| Compound | Symmetry | Case | Theory | Remark | Bulk modulus [GPa] |
|---|---|---|---|---|---|
| Hf2PdCu | P4/mmm | - | GGA-PBEsol | - | 154 |
| CoCuGa2 | I-4m2 | - | GGA-PBEsol | - | 159 |
| Cd4SO3 | Cm | - | GGA-PBEsol | doubtful | 47 |
| Zn2Pb2SeS3 | Pm | - | SevenNet-0 (machine-learned potential) | - | 42 |
| Ta2Pt2In | I4/mmm | - | PET-OMAD-S (machine-learned potential) | - | 161 |
| CsHgInBr6 | P312 | - | LDA | - | 17 |
| HfTa2NbC4 | Pmm2 | - | GGA-PBEsol | - | 314 |
| Cs2K3NaH4Cl2 | C2 | - | GGA-PBEsol | - | 13 |
| CuHf3N4 | Pm-3m | - | GGA-PBEsol | - | 269 |
| BaCa2O3 | Immm | - | MACE-MPA-0 (machine-learned potential) | - | 79 |
| WMoRh6 | P-6m2 | - | MACE-MPA-0 (machine-learned potential) | - | 315 |
| RbAgH3 | I4/mmm | - | GGA-PBEsol | - | 18 |
| K3Ta2BiO9 | P-3m1 | - | HISS | - | 200 |
| ZnIn2Se4 | P-42m | - | PET-OMat-S (machine-learned potential) | - | 34 |
| Ni2PtTe6 | R-3 | - | PET-OMAD-S (machine-learned potential) | - | 60 |
| Ca3GaN | Pm-3m | - | HSE | - | 53 |
| AgAuAl2O4 | P-6m2 | 1/1 SL | PET-OMat-S (machine-learned potential) | - | 162 |
| Mg6Tl2N | Fm-3m | - | HSE | - | 51 |
| In3Ga2AlSb6 | Pmm2 | - | GGA-PBEsol | - | 45 |
| ScMo5 | P4/mmm | - | GGA-PBEsol | - | 201 |
| ZrNb2CN2 | Imm2 | - | PET-OMat-S (machine-learned potential) | - | 266 |
| LuGaTe3 | Cmc21 | - | PET-OMat-S+D3(BJ) (machine-learned potential) | - | 28 |
| Na4SeS | Pmmn | 2/2 SL | GGA-PBEsol | - | 28 |
| La2PdSn | P4/mmm | - | GGA-PBEsol | - | 59 |